Simulation summary

Crystal  Case  Functional  Remark  C Bader charge (ground state) [e]  Bader charge of C with the core hole (hole charge included) [e]  Bader electrons gained by the adsorbate upon core-hole creation (overestimates the charge transfer)  Initial-state ΔBE(C 1s) range across like atoms (max − min) [eV]
amorphous SiO2 surface with OH at an areal density of 4.1 nm⁻²  C atom (in C12H34N4Zr; bonded to 3 H and N; one of 4 alike) of reacted Zr(NEtMe)4 (turned into C12H34N4Zr (with H2 from the slab, on O)), areal coverage of 0.69 per square nanometer  r²SCAN on r²SCAN+rVV10 geometries  one small patch, and a learned potential made the glass; the surface is metastable, as it has a lower form; other products may be lower  0.33  -0.81  0.08  0.39